Calculated properties

Task: estimate the rSCAN result for Na2LiRh3O6 in C2/m (remark: doubtful: it includes the strain energy of another functional's geometry).
Answer: ΔE_mix vs. R-3m NaRhO2 and R-3m LiRhO2 13.65 meV per atom